DFT results

With PET-MAD-S 1.6 (machine-learned potential), we obtain for Sc₄GeTe₄ (C2/m, #12) a volume of 26.9 A^3/atom.
With DFT (LDA), we obtain for AgTlS2 (I-42d) a volume of 24.0 A^3/atom.
With hybrid DFT (HSE06), we obtain for Ba3SrCa4Bi4S2 (Amm2) a volume of 35.9 A^3/atom.
With MACE-MPA-0 (machine-learned potential), we obtain for PdPt₃Si₄ (Pm, #6) a volume of 15.1 A^3/atom.
With SevenNet-0 (machine-learned potential), we obtain for LuScV₃O₈ (Cm, #8) a volume of 11.8 A^3/atom.
With DFT (PBEsol), we obtain for FeAgO4 (I41/a) a volume of 11.4 A^3/atom.
Calculations on CdIn₂SnP₄ (I4̄2m, #121) with DFT (PBEsol) yield a volume of 25.2 A^3/atom.
Calculations on RbTlIn2I4 (P2/m) with PBEsol0+SOC yield a volume of 42.7 A^3/atom.